At the r²SCAN level, Mn4ZnAlC2 [P-6m2, no. 187] shows a relative change in magnetic moment per unit volumetric strain, (dM/M)/(dV/V) of 0.72 and a bulk modulus under hydrostatic loading of 145 GPa. At the r²SCAN level, Y3Al [Pm-3m, no. 221] shows a relative change in magnetic moment per unit volumetric strain, (dM/M)/(dV/V) of 2.37 and a bulk modulus under hydrostatic loading of 48.4 GPa.